Simulation summary

r2SCAN gives sodium lanthanum titanium oxide (Na$_{2}$La$_{2}$Ti$_{3}$O$_{10}$) [I4/mmm] a net magnetic moment of 0.0 μB/atom.